DFT results

- (011) orthorhombic CoEr6Te2 surface (space group #38): r²SCAN adsorption energy of whole NH3 in r2SCAN -0.87 eV
- CsSnTeSe2 (space group P-1): HSE calculated least direct gap 1.71 eV, calculated band gap with spin-orbit coupling 1.34 eV
- calcium metagermanate wollastonite: r²SCAN bulk modulus 88 GPa [experimental value: bulk modulus 82 GPa (wollastonite)]
- rhombohedral Co4ThLa (space group #160): r²SCAN bulk modulus 93 GPa
- monoclinic PdZn15O16 (space group #8): r2SCANh calculated band gap 1.5 eV
- hexagonal Ni2ErB (space group #180): r²SCAN shear modulus 55 GPa, Young's modulus 147 GPa
- Hf2AsTe2 (space group R-3m): optB86b-vdW energy of formation -0.9 eV per atom
- orthorhombic silicon diselenide, Br at the Se position: the study of a defect (r2SCAN+rVV10, against HSE06's band edges) defect's formation energy in mid-gap, under the growth that favours it 1.41 eV
- orthorhombic potassium tetrafluorocuprate(II) (K2CuF4) (space group #64): r2SCAN+U+rVV10 bulk modulus 49 GPa [experimental value: K2CuF4 (tetragonal): bulk modulus 37.63 GPa (298 K, adiabatic, Hill average of single-crystal constants, Brillouin scattering)]
- (01-12) trigonal ZnCd2O3 surface (space group #164): HSE06, as a correction to r2SCAN+rVV10 ionisation energy by HSE06 5.57 eV, electron affinity by HSE06 at the most stable face 4.21 eV
- (100) tetragonal Ni4Zn3Mg24CaO32 surface (space group #139): r2SCAN+U surface energy 1.0 J/m²
- monoclinic PdCuAsSe2 (space group #14): r²SCAN density 6.08 g/cm³, energy above competing phases 153 meV/atom, cohesive energy 3.35 eV/atom, states at Fermi level 0.07 per eV per atom
- orthorhombic perovskite zinc metagermanate: HSE calculated least direct gap 4.01 eV, calculated band gap with spin-orbit coupling 4.01 eV, density 6.68 g/cm³, energy above competing phases 131 meV/atom
- monoclinic NbZnLaCaO6 (space group #7), spin-restricted: r²SCAN volume 12 Å³ per atom
- cubic Ba4Te3 (space group #220): r²SCAN volume 40 Å³ per atom
- hexagonal GaCuMn (space group #194): r²SCAN density 7.57 g/cm³, energy above competing phases -2 meV/atom, cohesive energy 3.51 eV/atom, states at Fermi level 0.28 per eV per atom
- orthorhombic Sc4O (space group #64): r²SCAN bulk modulus 80 GPa
- Mg3Zr5 (space group Pmm2): r²SCAN bulk modulus 68 GPa
- monoclinic rubidium tungstate (Rb2WO4) (space group #12): the study of doping limits (r2SCAN, against HSE06's band edges) p-type doping limit above the valence-band top 1.59 eV
- (110) tetragonal PbNiMg4 surface (space group #125): the study of adsorption in HSE06+D4 (starting from r2SCAN's structures) adsorption energy of Cl by HSE06+D4 -2.20 eV, adsorption energy of OH by HSE06+D4 -1.84 eV, adsorption energy of Cl less that of OH by HSE06+D4 -0.363 eV
- monoclinic K2Sb4S7 (space group #15), neutral S vacancy, S-rich chemical potentials: r2SCAN+rVV10 defect formation energy 1.5 eV
- rhombohedral Ag2TeBr6 (space group #148): r2SCAN+D4 calculated band gap 2.2 eV
- CaPd3Si2 (space group Imma): r²SCAN energy of formation -0.8 eV per atom
- tetragonal La2CoO4 (space group I4/mmm): r²SCAN energy of formation -2.9 eV per atom
- Fe8Al3 (space group R-3m): r²SCAN largest atomic moment 2.70 μB, magnetisation 1.72 T, size of the spin polarisation at Fermi level 69 %, lead of parallel spins over the best other order 19 meV per magnetic atom
- beta-lithium stannate: DD-RSH-CAM with spin-orbit coupling calculated excess of the least direct gap over the band gap by DD-RSH-CAM 0.10 eV
- tetragonal Ru2AlO6 (space group #136): r²SCAN shear modulus 117 GPa, Young's modulus 305 GPa
- hexagonal Pt3BaLi2 (space group #191): r²SCAN bulk modulus 93 GPa
- Mn2NbS6 (space group C2/m): r2SCAN+U+rVV10 density 3.67 g/cm³, energy above competing phases 153 meV/atom, states at Fermi level 0.19 per eV per atom
- tetragonal manganese disilicide (MnSi2) (space group #123), (001) surface plane, slab: large: r²SCAN adsorption energy of H by r2SCAN -0.46 eV, adsorption energy of S by r2SCAN -1.73 eV, adsorption energy of H less that of S by r2SCAN 1.27 eV
- B2 ScCu (space group Pm-3m), (221) surface: r2SCAN+rVV10 work function 3.4 eV
- monoclinic Y15CrO32 (space group #8): r²SCAN (remark: the magnetic order is undecided) largest atomic moment 2.47 μB, magnetisation 0.06 T, lead of parallel spins over the best other order 0.0 meV per magnetic atom